Task: estimate the r2SCAN on r2SCAN+rVV10 geometries result for a surface Ga atom (bonded to O and 3 As; 1.4 Å below the surface's top heavy atom; one of 6 alike) of OH/H-terminated GaAs(110) (one OH on each top-layer Ga, one H on each top-layer As) (remark: the surface is metastable, as it has a lower form).
Answer: ground-state q_Bader(Ga) 1.10 e and final-state partial charge on Ga from Bader analysis, including the charge of the core hole 1.12 e

Task: estimate the DFT-r2SCAN result for an Al–H defect pair (Al_Ga–H_i) in GaN (gallium(III) nitride) (charge -1).
Answer: average partial charge from Bader analysis of 2 gallium atoms 3.4 Å away from the defect center 1.61 e and Ga Bader charge (one atom, 3.5 Å from the defect center) 1.61 e

Task: estimate the DFT-r2SCAN result for a Sn–vacancy defect pair (SnGa–VGa) in InGaZnO4 (indium gallium zinc oxide) (space group P2/m) (Ga and Zn ordered in rows, charge -2).
Answer: Ga Bader charge (one atom, 3.6 Å from the defect center) 1.91 e, average partial charge from Bader analysis of 2 oxygen atoms 3.7 Å away from the defect center -1.32 e and average partial charge from Bader analysis of 2 zinc atoms 4.3 Å away from the defect center 1.32 e

Q: What does r2SCAN on r2SCAN+rVV10 geometries give for a surface Ga atom (bonded to 2 F and 3 O; 1.6 Å below the surface's top heavy atom; one of 4 alike) of fluorinated β-Ga2O3(010), with 2.9 terminal F and 8.7 bridging F per nm² (remark: the surface is metastable, as it has a lower form)?
A: The ground-state q_Bader(Ga) is 2.02 e and the final-state partial charge on Ga from Bader analysis, including the charge of the core hole is 2.44 e.